Computed values

Formula	Symmetry	Case	Functional	Remark	Computed band gap [eV]	expt.
(110) YGe3 surface	Cmcm	7.8 Å thin film	HISS	-	0.00	-
Nb3WMo2	Imma	-	r2SCAN	-	0.00	-
(10-11) 4H-elemental silver surface	P63/mmc	11.4 Å thin film	HSE06	-	0.00	bulk Ag (phase not stated): band gap = 0 eV (a metal, no gap)
V4Mo	-	(0001)-oriented film, ~9 Å thick ({111} of the parent cubic lattice)	HSEsol	-	0.00	-
(110) CoNi2Cu2Al5 surface	P4mm	4.1 Å thin film	PBEsol+DMFT	-	0.00	-
Tl3WO3F3	R3	-	r2SCAN	-	3.59	-
VRh2	-	(100)-oriented film, ~10 Å thick, outermost Rh replaced by Ni	PBEsol	-	0.00	-
BaZnGe	P63/mmc	-	MS-B86bl	-	0.00	-
TaCuZn2	P4mm	-	r²SCAN+D3(BJ)	-	0.00	-
(311) simple cubic polonium surface	-	8.0 Å thin film	HSE06	-	0.00	bulk Po (Pm-3m): band gap = 0 eV (metallic, no gap)
ordered Mg2RhSn0.5Ge0.5	P-6m2	-	HISS	-	0.00	-
Cr5Fe3	Cmmm	-	r²SCAN+rVV10	-	0.00	-
CaRhBi2	P4/nmm	(100) surface, 6.8 Å film	HSE06	-	0.00	-
(110) Y3PdCu2 surface	P4/mmm	7.3 Å thin film	rVV10	-	0.00	-
Hf3ZrRh2	P4/mmm	(110) surface, 9.2 Å film	HSE06	-	0.00	-
(11-20) CsLiTeCl6 surface	P312	9.9 Å thin film	HSE03	-	2.26	-
(11-20) ordered In0.75Al0.25As surface	P3m1	4.2 Å thin film	LDA	-	1.83	-
RbSrCl2Br	P4/mbm	-	LAK	-	5.21	-
BaPbTi2O6	Pmm2	-	GW (G0W0@r²SCAN)	-	4.01	-
Au6InBi5	R32	-	vdW-DF-cx	-	0.00	-
(110) ordered Ba0.5Sr0.5Te surface	P4/mmm	13.6 Å thin film	PBEsol	-	1.55	-
calcium thiosilicate	Fddd	-	N12	-	2.75	-
MnSbTe	P21/c	-	PBEsol+DMFT	-	0.00	-
(110) Ra2LaOsO6 surface	Fm-3m	9.1 Å thin film	HSE06	not the ground state; doubtful	0.33	-
CaO3	Aea2	-	HSE06	-	4.77	-
ordered Hf0.25Zr0.5Ti0.25N	P3m1	-	PBEsol	-	0.00	-
Pt4NiCu5	-	(100)-oriented film, ~13 Å thick, indexed on the ordered crystal's axes, outermost Cu replaced by Ag	HSE06	-	0.00	-
ordered Hf0.25Zr0.75S2	R-3m	isolated sheet, 3 ML	LDA	-	0.61	-
ZrTaPtGe2	Cm	-	HSE06	-	0.00	-
SnHgS2	P-1	(100) surface, 11.2 Å film	HSE06	-	0.00	-
(110) Ta2WCu surface	P4/mmm	6.9 Å thin film	HSE03	-	0.00	-
(10-10) PbCdSe2 surface	P63mc	7.3 Å thin film	HSE06@PBE	-	2.09	-